DFT results

* [Pt(C2H8N2)(OH)4](aq), octahedral, singlet, ligand bound by 2 amine N; ligand, in any protonation state: ethylenediamine: B3LYP-D4/C-PCM with no outer waters bond length from Pt to the ligand's amine N 2.076 Å, shortest bond length from Pt to hydroxide 2.004 Å, longest bond length from Pt to hydroxide 2.024 Å